First-principles data

Crystal & Space group & System & Method & Result \\
\hline
IGZO & R3m, No. 160 & W$_{Ga}$, ordered structure, +3 charge state & r2SCAN & displacement of W from the lattice site 0.01 Å \\
alpha-quartz silicon(IV) oxide & - & Ge$_{Si}$–O$_{i}$, charge +2, spin 1, about C1 symmetry, nucleus: O with 1 O at 1.22 Å, part of the defect and with the most spin & DD-PBE0 on HSE06 geometries & isotropic ¹⁷O hyperfine coupling a -56.5 MHz; axial ¹⁷O hyperfine coupling b (A∥ = a + 2b) 58.5 MHz; quadrupole coupling eQVzz/h of ¹⁷O -7.45 MHz; net spin on the atom (in its Voronoi cell) 1.215 electrons \\